Calculated properties

Calculations on MoNiCu [No. 187] with EAM (force field) yield a bulk modulus of 126 GPa.
With MACE-MPA-0 (machine-learned potential), we obtain for RbKAuAs [No. 38] a bulk modulus of 21 GPa.